At the r2SCAN+rVV10 level, Ag3TeI (#25) shows an electron density-of-states effective mass of 0.11 m0, a lightest principal electron mass of 0.10 m0, an electron effective mass in the heaviest direction of 0.14 m0, a CB to CB+1 separation ΔE at the CBM k-point of 1.98 eV, a m*_DOS,h of 3.08 m0 and a smallest principal effective mass of holes of 0.22 m0. At the DFT (PBEsol) level, PbNbS2 (#194) shows a ρ(300 K) of 16.4 μΩ-cm. According to DFT (PBEsol), SbSeS (#156) has a density of 5.35 g/cm³ and a total density of states (TDOS) at EF of 0.54 per eV per atom. According to r2SCAN+D4, ZrPI (#59) has an average volume per atom of 30.2 A^3/atom. According to optB86b-vdW, Cu2SnBr6 (R-3) has a density of 4.92 g/cm³ and a decomposition energy (negative if stable) of 12 meV/atom. According to r2SCAN with independent particles and HSE06's gap, at long wavelengths, Nb2Sb3O8(BO3) (#2) has a static birefringence Δn (IPA) of 0.050 and a static refractive index in the independent-particle approximation of 2.19. At the r2SCAN+rVV10 level, RbAu3S2 (#164) shows an electron effective mass m* of 0.38 m0. According to DFT (r2SCAN), Ba4SnS4F4 (#121) has an average volume per atom of 25.2 A^3/atom. According to r2SCAN+rVV10, Sr2Ca3In2N3 (#65) has a density of 4.23 g/cm³, a decomposition energy (negative if stable) of 111 meV/atom, an E_coh of 3.75 eV/atom and a total density of states (TDOS) at EF of 0.67 per eV per atom. According to hybrid DFT (HSE06), pyrite platinum pernitride has a calculated minimum direct energy gap of 2.73 eV. According to DFT (PBEsol), Zr4C3Se (#166) has a density of 6.90 g/cm³ and a total density of states (TDOS) at EF of 0.22 per eV per atom. At the DFT (r2SCAN) level, LaB2O4Cl (#2) shows an ion-clamped dielectric constant of 3.26, a lowest optical phonon frequency of 68 1/cm, a maximum phonon frequency ω_max at Γ (with NAC) of 1565 1/cm and an inverse effective dielectric constant (1/ε∞ − 1/ε_0) of 0.208. At the r2SCAN, from the optical spectrum level, GaThN (#63) (wavelength: 1064, thickness: 10) shows a Drude plasma frequency of 3.97 eV. According to DFT (r2SCAN), TlPbAs (#164) has a density of 9.34 g/cm³, an E_coh of 2.59 eV/atom and a total density of states (TDOS) at EF of 0.37 per eV per atom. At the r2SCAN+rVV10 level, Y2BiAs (#166) shows a formation energy of -1.46 eV/atom. At the r2SCAN+rVV10 level, YZnSi (#194) shows a width of the hyperbolic energy window of 0.00 eV, a C* of 6, a CIELAB L* of 75, a CIE a* of -3, a CIE 1976 colour parameter b* of 5 and a lowest plasma energy ħω_p over all polarisations of 3.93 eV.